First-principles data

## CuNiSi(110) in F-43m, #216, 7.6 Å thick film
PBEsol results
density of states within about 0.2 eV of the Fermi energy: 0.438 states/eV per atom

## HgCdSTe in P3m1, #156
PBEsol results
remark: doubtful
elastic modulus C44: 10.89 GPa
ν_VRH: 0.385
speed of sound (longitudinal, polycrystalline): 3.096 km s⁻¹
polycrystalline transverse sound velocity: 1.338 km s⁻¹
Debye characteristic temperature from elastic data: 145.3 K